| formula | symmetry | system | theory | remark | result |
|---|---|---|---|---|---|
| bixbyite indium oxide | Ia-3 | vacancy on the indium sublattice, charge -2, spin 1/2, on the In site with 6 O at a mean 2.19 Å, about C1 symmetry, nucleus: In with 6 O at 2.07 to 2.28 Å, 2.28 Å from the atom with the most spin | r2SCAN on HSE06 geometries | this charge is never the stable one | quadrupolar coupling constant CQ of ¹¹⁵In -113 MHz; local spin population from Voronoi analysis -0.006 electrons |
| single gas-phase pair of neutral B and Lu atoms | - | classical trajectories on the repulsive branch of the lowest potential curve found, B impinging on stationary Lu, laboratory impact energy | scalar-relativistic r2SCAN | not checked against measurements | nuclear stopping cross-section Sn(E) at E = 106 eV 28.6 eV Å²; nuclear stopping cross-section Sn(E) at E = 319 eV 50.2 eV Å²; nuclear stopping cross-section Sn(E) at E = 1062 eV 80.4 eV Å²; nuclear stopping cross-section Sn(E) at E = 3185 eV 110 eV Å² |
| gas-phase dissociative electron attachment e⁻ + n-C5H12 → nBu + CH3⁻ | - | parent molecule: pentane | r2SCAN-D4//ωB97X-D3(BJ) | not checked against measurements | thermochemical onset at 0 K 3.52 eV |
| surface decomposition of CH3Cl* to CH3* + Cl* on the Si termination of TiSi2(111) in the C54 phase | - | - | r2SCAN+rVV10//rev-vdW-DF2 | not checked against measurements | reaction energy with each species adsorbed separately -1.39 eV |
| ordered Ga0.125Al0.875N | Cm | boron at the aluminum position, chemically ordered alloy, 4b site, 4 N neighbors, mean bond length 1.89 Å | DD-RSH-CAM | - | closest boron–nitrogen distance, charge state +2 1.58 Å; distance of the B atom from the lattice site, charge +2 0.18 Å; closest boron–nitrogen distance, charge state 0 1.65 Å; distance of the B atom from the lattice site, charge 0 0.02 Å |
| a 2-atom Bi cluster on bare monoclinic HfO2(-111) | - | unreacted with the surface | HSE06+D3(BJ)//r2SCAN+rVV10 | the same calculation in r2SCAN+rVV10 missed its lab check | energy of the heaped or upright form less the flat-lying form 0.95 eV |
| the gas-phase dissociative electron attachment e⁻ + MoCl2(OMe) → MoCl(OMe)⁻ + Cl | - | - | B2GP-PLYP-D3(BJ)//ωB97X-D3(BJ) | not checked against measurements | thermochemical onset at 0 K 2.86 eV |
| RuAl (CsCl prototype), Σ3 (112)[1-10] symmetric tilt grain boundary, Ru on Al site | - | antisite coverage of 1 atom per 0.87 nm² | RPBE | not checked against measurements | antisite-induced change in the ideal work of separation, per antisite atom, in the Rice-Wang model (negative if cohesion is weakened), without migration of the antisite atom to another surface site 0.75 eV |
| SiO2 layer on the (001) surface of silicon | - | Si atom (bonded to 3 Si at 2.35 to 2.40 Å; 0.0 Å from the defect's centre; 0.4 Å into the Si from the interface) at a Si dangling bond (backed by three Si, a model of the Pb1 centre) (charge -1; 0.4 Å into the Si from the interface) in a stack | HSE06 hybrid DFT | one small model of the interface | IAO atomic charge of silicon in the electronic ground state -0.40 e |
| transition state of the gas-phase ligand exchange Ru(C2H5)Cp(CO)2 + SiH2Cl2 → RuCpCl(CO)2 + SiH2ClCH2CH3 | - | via the spin-singlet route | ωB97X-D3(BJ) | - | length of the forming Si–C bond 1.90 Å; Mayer bond order of the forming Si-C bond 0.97 |
| W in place of one N atom in the top plane of the N-terminated ε-TaN(10-11) surface | - | optimized geometry has W off its nominal site | r2SCAN+rVV10 on rescaled rev-vdW-DF2 geometries | the same calculation in rev-vdW-DF2 missed its lab check on pure metals; reference state: metastable, as a structure with a displaced host atom lies over 1 eV lower | ΔE_seg (this site minus the equivalent site at 4.8 Å depth) -5.48 eV |
| bare TiN(100) | - | TiCl4 adsorbed on a full inhibitor layer of butanethiol (bound by BuSH → C4H9S* + ½ H2; 5.6 per nm²), less one molecule per cell,, 1.78 nm² cell, gas at 10 Pa | transition-state theory on rev-vdW-DF2//r2SCAN+rVV10 | not checked against measurements; its electronic state is in doubt; the reference layer relaxed to a lower form; with estimated vibrations | base-10 logarithm of the equilibrium fractional coverage of the intact adsorbate at 250 °C, without reactions -9.1 |
| CCHCHCHCO* → CHCHCHC* + CO* on Rh(211) | - | - | harmonic transition-state theory on RPBE//rev-vdW-DF2 | - | log₁₀ of the forward rate constant kf (s⁻¹) at 200 °C 10.2; log₁₀ of the forward rate constant kf (s⁻¹) at 300 °C 10.9; log₁₀ of the forward rate constant kf (s⁻¹) at 400 °C 11.4; lg(k_rev/s⁻¹) at 300 °C, site-normalised, unit coverages 1.9 |
| AlN (wurtzite), In content 50% of cation sites | - | σ = 0, Al24In24N48 SQS (one configuration), homogeneous P reversal, wurtzite → h-BN-like → inverted wurtzite | r2SCAN meta-GGA | not checked against measurements | polarization switching barrier 344.9 meV per formula unit; end-point energy difference of the switching path (final minus initial) at fixed dopant arrangement 1.4 meV per formula unit; ½ΔP on switching, c-axis component 119.7 μC cm⁻² |
| a-SiO2 (4.1 OH/nm²) | - | reaction [C4H10O3P]* + Mo(cht)(CO)3 → [C4H10O3P]Mo(cht)(CO)2* + CO (Mo(cht)(CO)3 = tricarbonyl(cycloheptatriene)molybdenum) at a full inhibitor layer of butylphosphonic acid (bound by BuPO3H2 + OH* → PC4H10O3* + H2O; 3.4 per nm²), less one molecule per cell,, 1.45 nm² supercell, gas pressure 10 Pa | transition-state theory on optB88-vdW//r2SCAN+rVV10 | not checked against measurements; an unconfirmed saddle; one patch of a glass that a learned potential made; the separated products may be too high; the slab has a lower form; with estimated vibrations | log10 of the net rate per site in s⁻¹ at 150 °C, ignoring competing reactions -5.1; log10 of the net rate per site in s⁻¹ at 250 °C, ignoring competing reactions -4.3; log10 of the net rate per site in s⁻¹ at 350 °C, ignoring competing reactions -3.7 |
| amorphous indium gallium zinc oxide with an atomic ratio of In:Ga:Zn = 2:1:1 | - | Zn atom (bonded to 4 O; 2.44 Å from the defect) at interstitial H (charge -1; as a hydroxyl; nearest metals Zn at 2.4 Å, Zn at 2.5 Å, In at 2.6 Å, In at 2.8 Å and In at 3.0 Å) | r2SCAN meta-GGA | such values missed their lab check; a learned potential made the glass; metals trap two of the electrons, and in HSE06 such forms are almost never as stable as charge +1 | ⁶⁷Zn NMR quadrupolar coupling parameter C_Q 18.4 MHz; η (EFG) 0.61 |